Fe6Ge2B (P-62m), (10-10) surface plane
functional: r²SCAN
specific surface energy: 1.62 J m⁻²

ZnC6O3NH14Cl (P-1)
functional: r²SCAN+rVV10
crystallographic density D_x: 1.86 g/cm³
formation energy ΔE_cp relative to the most competing phases: 157 meV/atom
cohesive energy: 4.12 eV per atom

SrNi2Ga2 (I4/mmm)
functional: r²SCAN
G-modulus: 19 GPa
modulus of elasticity in tension: 51 GPa

Ra4Ge2O (P2_1/m)
functional: r²SCAN
magnetization M: 0.00 Bohr magnetons per atom

Ca2ZrO4 (Pbam), Ag interstitial defect
functional: the study of a defect (r²SCAN, against HSE06's band edges)
E_form (mid-gap Fermi level, growth conditions favoring the defect): 3.54 eV
midgap interstitial formation energy E_form relative to the elemental phase: 3.54 eV

ScAgIn (P-62m)
functional: r²SCAN
formation energy: -0.33 eV per atom

Ga7Te10 (R32), Ni on Ga's site
functional: the study of a defect (r²SCAN+rVV10, along one configuration coordinate)
defect emission linewidth (FWHM) at T = 300 K: 0.33 eV
Huang-Rhys factor of the defect: 47.6

TmZr2Pd9 (P4/mmm)
functional: r²SCAN
formation energy: -0.91 eV per atom

Hf5OsSb2 (I4/mcm)
functional: r²SCAN
formation energy: -0.56 eV per atom

Mo2Pd3 (C2/m), (20-1) surface
functional: r²SCAN
specific surface energy: 1.99 J m⁻²

Rb2BaTa2O7 (I4/mmm)
functional: LDA
crystallographic density D_x: 7.37 g/cm³
formation energy ΔE_cp relative to the most competing phases: -69 meV/atom

ZrTiN2 (R-3m)
functional: PBEsol
cell volume per atom: 10.6 Å³ per atom

Ca4SiN4 (P21/c)
functional: G0W0@r²SCAN
calculated lowest direct G₀W₀ quasiparticle gap including SOC: 2.76 eV
calculated G0W0+SOC direct–fundamental gap difference: 0.00 eV

RbNaZnP2O7 (P21/c)
functional: r²SCAN
G-modulus: 23 GPa
modulus of elasticity in tension: 58 GPa

GdHg5 (P-62m)
functional: r²SCAN
crystallographic density D_x: 13.35 g/cm³
formation energy ΔE_cp relative to the most competing phases: 20 meV/atom
cohesive energy: 1.31 eV per atom
electronic density of states at the Fermi level N(E_F): 0.35 per eV per atom

Hf4PdCu (P4/mmm)
functional: r²SCAN
G-modulus: 51 GPa
modulus of elasticity in tension: 136 GPa

Ca3Ga2O6 (P2_1/c)
functional: PBEsol
cell volume per atom: 15.0 Å³ per atom

zinc-blende tin monocarbide (F-43m)
functional: r²SCAN
magnetization M: 0.00 Bohr magnetons per atom

Co3Os4 (R-3m)
functional: r²SCAN
max. atomic moment: 2.12 μB
saturation magnetization: 0.00 T
magnitude of the spin polarization at the Fermi level: 0.00 %
magnetic energy difference ΔE = E_other − E_FM (lowest-energy other order): -5 meV per magnetic atom

Y6B (R-3), spin polarisation off
functional: r²SCAN
formation energy: 0.05 eV per atom

Cs3CuS2 (R-3c)
functional: r²SCAN
magnetization M: 0.00 Bohr magnetons per atom

ordered Sc2Sn0.125Ge1.875O7 (R-3m)
functional: r²SCAN
formation energy: -2.76 eV per atom

Hf4Bi3Te (P-6m2)
functional: r²SCAN
formation energy: -0.26 eV per atom

Pt2Cu (C2/m)
functional: r²SCAN
formation energy: -0.14 eV per atom